FeAl6 (Cmcm): theory against experiment

### Density
| source | value | notes |
|---|---|---|
| r²SCAN | 3.52 g/cm³ | calculated |
| PBEsol | 3.501 g/cm³ | calculated |
| revTPSS | 3.51 g/cm³ | calculated |
| OFR2 | 3.53 g/cm³ | calculated |
| lab | 3.45 g/cm³ | orthorhombic |
| lab | 3.407 g/cm³ | X-ray |